Simulation summary

Crystal, Functional, Remark, RA product [fΩ m²], R̄ (incident from (5 -8 4) grain) [%], R̄ (incident from (-10 -2 1) grain) [%], Ballistic Landauer conductance per unit area [×10¹⁵ S/m²]
asymmetric 43.2° grain boundary (5 -8 4)/(-10 -2 1) (Σ35) in L12 Al3Li, LAK + Landauer transport, the same calculation in r2SCAN missed its lab check on pure metals' clean boundaries; a form of nearly equal energy has another resistance, 0.894, 44.2, 44.5, 0.4962